{"formula": "amorphous Al2O3 with 7.2 F per nm², with adsorbed RuO4", "case": "undissociated, 0.90 molecules/nm²", "xc": "r²SCAN+rVV10", "remark": "one small patch, and a learned potential made the glass; the surface is metastable, as it has a lower form", "shortest bond from adsorbate O to surface Al [Å]": 1.98, "largest change in Ru-O bond length on adsorption [Å]": 0.048}
{"formula": "clean RuAl(110) with adsorbed OH", "case": "undissociated, 1.00 molecules/nm²", "xc": "rev-vdW-DF2", "shortest bond from adsorbate O to surface Al [Å]": 1.84}
{"formula": "acetylacetone (enol) adsorbed on bare Al(111)", "case": "coverage 0.91 per nm², intact", "xc": "rev-vdW-DF2", "shortest bond from adsorbate O to surface Al [Å]": 1.83}
{"formula": "clean NiAl(110) with adsorbed HCOOH", "case": "undissociated, 1.08 molecules/nm²", "xc": "rev-vdW-DF2", "shortest bond from adsorbate O to surface Al [Å]": 1.82}